- ScBr2 in P-3m1: r2SCAN+rVV10 density ρ 4.34 g/cc, energy above the convex hull of competing phases 41 meV atom⁻¹, cohesive energy E_c 4.13 eV atom⁻¹, density of states at the Fermi energy 0.55 per eV per atom
- AgCdGaTe3 in Cm, temperature: 300, doping: 20: scattering in proportion to the density of states in r2SCAN with spin-orbit coupling thermoelectric power for 10²⁰ electrons/cm³ at room temperature assuming a relaxation time inversely proportional to the density of states -9 μV/K, thermoelectric power for 10²⁰ holes/cm³ at room temperature in the DOS scattering model 32 μV/K
- laurionite-type Pb(OH)I: r²SCAN heat of formation -1.05 eV atom⁻¹
- Sr2H2(BH4)I in R3m: r²SCAN density ρ 2.90 g/cc, cohesive energy E_c 3.18 eV atom⁻¹
- LiLu2S3 in Immm: anisotropic Eliashberg theory in PBEsol superconducting transition temperature from anisotropic Eliashberg theory 0.0 K
- NaB3O5 in I-42d: r2SCAN+rVV10 density ρ 1.90 g/cc, energy above the convex hull of competing phases 32 meV atom⁻¹, cohesive energy E_c 6.36 eV atom⁻¹ [measured: (Na2O)0.25(B2O3)0.75 (alloy, amorphous): density 2.266 g/cm³ (annealed glass, batch composition, Archimedes in kerosene)]
- LaAu5 in P6/mmm: r²SCAN heat of formation -0.49 eV atom⁻¹
- Y2NbRu3 in Cmmm: GGA-PBEsol heat of formation -0.29 eV atom⁻¹
- RbKSe in P4/nmm: r2SCAN+rVV10 V/N 36.2 Å³/atom
- KCu3Se3 in Pm-3n: GGA-PBEsol heat of formation -0.40 eV atom⁻¹
- Pa2CN2 in P-3m1: r²SCAN density ρ 11.25 g/cc, energy above the convex hull of competing phases 9 meV atom⁻¹, cohesive energy E_c 7.44 eV atom⁻¹
- alpha-K2Te2: r²SCAN high-frequency dielectric constant 4.36
- rocksalt ScSe: r²SCAN room-temperature resistivity 66.5 μΩ-cm
- ThTiBr4Cl4 in I-4: r2SCAN+rVV10 with independent particles and HSE06's gap, where absorption reaches 1 per μm (remark: by direct transitions alone, 0.04 eV above the indirect gap) photon energy at which the absorption coefficient reaches 1 μm⁻¹ 3.23 eV
- SbOF3 in P-1: rev-vdW-DF2 V/N 13.9 Å³/atom
- YCoBC in P4/nmm: r²SCAN net magnetic moment μ 0.00 μ_B/atom